Calculated properties

silver solute at the Σ5 (210)[001] coincidence-site-lattice symmetric tilt boundary in bcc tungsten (area per solute atom of 0.90 nm²) was studied in r2SCAN (remark: not checked against measurements), where its E(solute at its most stable site on either fracture surface) − E(solute on a substitutional site in bulk W) equals -3.49 eV.